wurtzite-structured AlN(0001) thin film with tungsten-terminated WN(0001) top and bottom electrodes shorted together, 8 cation layers in the film, WN (NiAs prototype) strained to the film's in-plane lattice, sharp-interface monodomain model, layers indexed from tail to head of P
functional: r²SCAN+rVV10
remark: not checked against measurements
N(EF) in cation plane 7: 0.0070 per eV per cation
N(EF) in cation plane 8: 0.046 per eV per cation

cyclo[CH(SiCl₃)CHCHCHCH](ads) → cyclo[CH(SiCl₂)CHCHCHCH](ads) + Cl(ads) over Si-terminated TaSi₂ (10-12)
functional: RPBE//rev-vdW-DF2
remark: not checked against measurements
reaction energy with each species adsorbed separately: -0.28 eV

F-terminated Si₀.₅Ge₀.₅(100)-(2×1) with one F per dimer atom, etch step (*Ge)(*GeF)(*Si)SiF + HF(g) → (*GeF)(*Si)SiF2 + *GeH (HF breaking the Si-Ge back bond), initial coordination shell of Si: F at 1.59 Å, Si at 2.35 Å, two Ge at 2.39 and 2.47 Å, rupture of the 2.39 Å bond, supercell area 1.22 nm²
functional: transition-state theory on RPBE//r²SCAN+rVV10
remark: r2SCAN+rVV10 missed its lab check on barriers; one random arrangement of the alloy
log10 of the reaction rate per free site in s⁻¹ from the gas phase at 1 Torr and 25 °C: -20.0
log10 of the reaction rate per free site in s⁻¹ from the gas phase at 1 Torr and 250 °C: -10.1
log10 of the reaction rate per free site in s⁻¹ from the gas phase at 1 Torr and 600 °C: -4.8

gas-phase formation of ZnH(C₂H₅) and CH₃CH₂SiH₂SiH₃ from Zn(C₂H₅)₂ and Si₂H₆ via ligand exchange
functional: transition-state theory with Eckart tunneling on r²SCAN-D4//ωB97X-D3(BJ)
remark: not checked against measurements
log10 of the high-pressure-limit rate constant (cm³ molecule⁻¹ s⁻¹) at 100 °C: -30.9
log10 of the high-pressure-limit rate constant (cm³ molecule⁻¹ s⁻¹) at 200 °C: -27.6
log10 of the high-pressure-limit rate constant (cm³ molecule⁻¹ s⁻¹) at 300 °C: -25.4
log10 of the high-pressure-limit rate constant (cm³ molecule⁻¹ s⁻¹) at 400 °C: -23.8

formation of the GeH₃⁻ fragment ion from gas-phase Si(GeH₃)Cl₃⁻ by neutral loss of SiCl₃
functional: ωB97M-V//ωB97X-D3(BJ)
remark: not checked against measurements
E_diss at 0 K: 2.14 eV

clean W(110), reaction Si(nPr)Cl3 → SiC3H7* + Cl* + Cl* + Cl* (Si(nPr)Cl3 = trichloro(propyl)silane), cell footprint 1.13 nm²
functional: optB88-vdW//r²SCAN+rVV10
remark: r2SCAN+rVV10 missed its lab check on barriers; a higher saddle may lie on the way; an approximate top, which may be no true saddle
surface reaction barrier starting from the adsorbed state: 0.35 eV
ETS − E(separated reactants): -0.54 eV

reaction Ru(tmm)* + O* → Ru* + CH2C(CH2)CH2O* on Ru(0001), tmm: trimethylenemethane
functional: rev-vdW-DF2
remark: this method puts whole depositions too far uphill
reaction energy with each species adsorbed separately: 0.88 eV

the gas-phase reaction Ge(OtBu)4 + HF → GeF(OtBu)3 + tBuOH
functional: transition-state theory on ωB97M-V//PBE0-D3(BJ)
remark: not checked against measurements; the barrier from the reactants' complex may be much higher
log10 of the pseudo-first-order rate constant in s⁻¹ at 100 Pa of co-reactant and 200 °C: -1.8
log10 of the pseudo-first-order rate constant in s⁻¹ at 100 Pa of co-reactant and 300 °C: -1.0
log10 of the pseudo-first-order rate constant in s⁻¹ at 100 Pa of co-reactant and 400 °C: -0.4

HfSiO4 (I41/amd), N on O's site next to a vacancy of O, charge -1
functional: r2SCAN
remark: such values missed their lab check
Si 2p binding energy shift relative to defect-free bulk in the initial-state approximation (single atom 2.5 Å from the defect centre): -0.91 eV
average change in oxygen 1s binding energy from its perfect-crystal value for 4 atoms 2.7 Å from the defect center (initial-state approximation): -0.34 eV
Si 2p binding energy shift relative to defect-free bulk in the initial-state approximation (single atom 2.8 Å from the defect centre): -0.83 eV
O 1s binding energy shift relative to defect-free bulk in the initial-state approximation (single atom 3.0 Å from the defect centre): -0.51 eV
O 1s binding energy shift relative to defect-free bulk in the initial-state approximation (single atom 3.2 Å from the defect centre): -0.53 eV
average change in oxygen 1s binding energy from its perfect-crystal value for 2 atoms 3.3 Å from the defect center (initial-state approximation): -0.28 eV

wurtzite ZnO with Ca on 8.33% of the cation sites, (0001) film at +3% biaxial strain, one quasi-random Zn44Ca4O48 cell, single domain
functional: r2SCAN
remark: the same calculation in r2SCAN+rVV10 missed its lab check
piezoelectric modulus d33,f of a laterally clamped film along the surface normal: 13.85 pm/V

isolated neutral H–Mg atom pair, lowest state identified, spin-unrestricted SCF
functional: scalar-relativistic r²SCAN
expectation value of the S² operator with the atoms 0.25 Å apart: 0.76
expectation value of the S² operator with the atoms 0.3 Å apart: 0.76
expectation value of the S² operator with the atoms 0.35 Å apart: 0.76
expectation value of the S² operator with the atoms 0.4 Å apart: 0.76
expectation value of the S² operator with the atoms 0.45 Å apart: 0.76
expectation value of the S² operator with the atoms 0.5 Å apart: 0.76

α-quartz SiO₂(0001) with 9.7 Q2 silanols (OH groups) per nm², etch step (*O)2SiF(OH) + HF(g) + HF(g) → (*O)SiF2(OH) + *OH + HF(g) (HF breaking the Si-O back bond, with a second HF as the proton's relay), simulation cell with a 1.44 nm² cross-section parallel to the surface
functional: RPBE//r²SCAN+rVV10
remark: not checked against measurements; a better way to the gas may need less
energy to desorb the gaseous product: 0.24 eV

amorphous Si3N4 with 4.3 NH2 and 4.3 NH per nm² versus amorphous SiO2 with 4.1 OH per nm², initial uptake of bis(2,4-dimethylpentadienyl)ruthenium with no inhibitor, precursor at 10 Pa
functional: transition-state theory on optB88-vdW//r²SCAN+rVV10 (no better than guessing on published processes)
remark: r2SCAN+rVV10 missed its lab check on sticking probabilities; first steps on ideal surfaces, not a film's selectivity; one patch of a glass that a learned potential made; the limits are for a further step that takes 1 s or no time; the slab has a lower form; this approach missed its lab check on selectivity; uptake on SiO2 is rough
lower bound on log10 of the Si₃N₄:SiO₂ uptake-rate ratio at 150 °C: -10.4
log10(r_Si₃N₄/r_SiO₂) upper bound (150 °C): -4.5

gas-phase reaction Ga(dmamp)3 → Ga(dmamp)2 + dmamp, dmamp: 1-dimethylamino-2-methyl-2-propoxo
functional: r²SCAN-D4//PBE0-D3(BJ)
remark: not checked against measurements
reaction enthalpy for bond cleavage at 298 K: 344.5 kJ/mol

bare Ni(111), ordered monolayer of the thiol C2H6S (R-SH → RS* + ½ H2, R = ethyl), 4.81 molecules per nm², 1 per cell
functional: rev-vdW-DF2
remark: this kind of calculation missed its lab check
coating thickness t (highest atom of the surface before coating to highest atom of the monolayer, H ignored): 3.4 Å

V_GaH_3 near the interface of amorphous HfO₂ on amorphous InGa₃Zn₂O₈, distance from interface 1 into the amorphous InGa₃Zn₂O₈: 3.0 Å
functional: r2SCAN
remark: one site in one model; the defect moves or rebonds away from this site; includes a wider rearrangement of the stack; an unsure charge correction; not checked against measurements
total binding energy with respect to 3 isolated H atoms (positive = stable), with the charge state held at +2: 13.31 eV

gas-phase ion-pair formation e⁻ + iPr-amd → (CH3)2CHNCNCH(CH3)2⁺ + CH3⁻ + e⁻, parent molecule: the neutral radical of the N,N'-diisopropylacetamidinato ligand
functional: ωB97M-V//ωB97X-D3(BJ)
remark: not checked against measurements
0 K thermochemical threshold energy: 9.36 eV

F-covered bixbyite In₂O₃(111) with 3.4 F atoms per nm², reaction InI2* + F* → In vacancy + InFI2(g) at a top In atom (originally bonded to 3 O and 3 F), simulation cell with a 1.78 nm² cross-section parallel to the surface
functional: RPBE//r²SCAN+rVV10
remark: not checked against measurements; a state may be metastable
desorption energy of the volatile etch product: 2.41 eV

Zr (zirconium) (P6₃/mmc), N trapped at a vacancy, N in 5-fold Zr coordination
functional: r2SCAN
remark: rough, from a coarse k-mesh
relaxation volume: -3.9 Å3

bare (111)-oriented Cu₂O surface, ordered monolayer of the thiol C6HF5S (R-SH → RS* + H*, R = pentafluorophenyl, H* on a surface anion), surface density 2.15 molecules per nm², 2 in each cell
functional: rev-vdW-DF2
remark: this kind of calculation missed its lab check; such changes were mostly too negative; a non-stoichiometric surface may be more stable; includes a rearrangement of the surface
ΔΦ (vacuum level shift, no band bending): -0.07 eV

4H-carborundum (P6₃mc), Mg_Si–C_Si complex, 4H polytype, charge 0, C1 but nearly Cs symmetry, local vibrational mode: the 2nd highest of 4
functional: HSE06 at r²SCAN's lattice
remark: the ground state's spin is unsure; may lie within the host's longitudinal optical band
wave number within the harmonic approximation: 1006 cm⁻¹

zinc-blende SiC (3C, F-43m) containing 4.5×10²⁰ Ga atoms/cm³ in place of 0.926% of the Si atoms, periodically repeated neutral dopants, lattice constants fixed at the undoped r2SCAN values
functional: r2SCAN
remark: not checked against measurements
⟨Δa/a⟩ expected on full cell relaxation: 0.064 %
Δa/a per unit doping concentration: 1.43 Å3
calculated lattice-strain contribution to the doping-induced band gap change: 0.001 eV

substitutional Al on Si sites at the (114)[1-10] symmetric tilt grain boundary of C11b-WSi₂, solute replacing Si at 2.6 Å from the GB plane, coverage of 1 atom per 0.82 nm²
functional: r2SCAN
remark: not checked against measurements
E_seg relative to a substitutional site in bulk WSi₂ (negative if bound): -0.02 eV

short-circuited TaN(111)/Hf₀.₅Zr₀.₅O₂(001)/TaN(111) capacitor with a polar Pca2_1 film and Ta-terminated electrodes, 4 cation planes thick, ordered alloy, rock-salt TaN strained to fit the film, abrupt single-domain model, polarization counted from cubic fluorite, planes counted from the interface that the polarization points away from
functional: r²SCAN+rVV10
remark: not checked against measurements; an electrode reconstructed
N(EF) in cation plane 1: 0.15 per eV per cation
N(EF) in cation plane 2: 0.0060 per eV per cation
N(EF) in cation plane 3: 0.0073 per eV per cation
N(EF) in cation plane 4: 0.16 per eV per cation